Computed values

a-InGaZnO4 obtained at a quenching rate of 270 K ps⁻¹, O atom (of a hydroxyl; neighbours Zn at 2.09 Å (which has 4 O), In at 2.18 Å (5 O), In at 2.23 Å (5 O); H at 1.027 Å; 1.03 Å from the defect) at interstitial H (charge +1; as a hydroxyl; nearest metals In at 2.4 Å, In at 2.6 Å, Zn at 2.8 Å, Zn at 2.8 Å and Ga at 2.8 Å) | r2SCAN with a full core hole (remark: such values missed their lab check; a learned potential made the glass) | O K-edge absorption onset shift relative to the same atom without the defect: 1.81 eV | O K-edge absorption centroid shift relative to the same atom without the defect: 0.88 eV